[r2SCAN meta-GGA] Zn2Ga5Sn (Immm): Zn 3d electron count per atom (filled states) = 9.9, zinc 3d band centre (filled states only, Fermi level at zero) = -7.99 eV, Ga 4s electron count per atom (filled states) = 1.3, gallium 4s band centre (filled states only, Fermi level at zero) = -5.82 eV, Ga 4p electron count per atom (filled states) = 2.1, gallium 4p band centre (filled states only, Fermi level at zero) = -4.23 eV